Simulation summary

Task: estimate the r²SCAN with HSE06 band edges result for Vac_Dy in DyNiBi (F-43m) (at the allowed chemical potentials that minimize its formation energy) (remark: further charges may be stable).
Answer: E_form (EF at midgap) 1.56 eV

Q: What does r²SCAN with HSE06 band edges give for Mg_La in La3AlO6 (Cmc2_1) (8b site (0.19, 0.39, 0.04), under growth conditions most favorable to the defect) (remark: further charges may be stable)?
A: The E_form (EF at midgap) is 0.69 eV.